DFT results

Na4Li3Mo3O12Cl (space group P-43n) by DFT (r2SCAN) → ρ 2.58 g/cc, signed distance to the hull of all other phases (positive above) 28 meV atom⁻¹, cohesive energy 4.90 eV atom⁻¹
wurtz-stannite Cu2MgSiS4 by DFT (r2SCAN) (remark: without LO-TO splitting) → maximum zone-center phonon frequency (no LO-TO splitting) 515 cm-1
Y2Zn3P4 (space group P6_3/mmc) by DFT (r2SCAN) → ρ 4.58 g/cc
Y3ScS2 (space group P4mm) by DFT (r2SCAN) → net spin moment 0.00 μB per atom
Hg3TaF6 (space group P-31m) by DFT (r2SCAN) → optical transmission window width above the lowest-energy plasmon 2.94 eV, width of the spectral range with hyperbolic behavior 3.32 eV, C* 4, L* 85, redness (a*) -1, color coordinate b* 4
Sr5Mg13N12 (space group P-62m), no spin by r2SCAN+rVV10 → atomic volume 13.8 Å3/atom
defect chalcopyrite cadmium indium telluride by DFT (r2SCAN) → high-frequency dielectric constant 8.46
GeSi2O6 (space group P21) by DFT (r2SCAN) → formation energy from the elements -2.59 eV atom⁻¹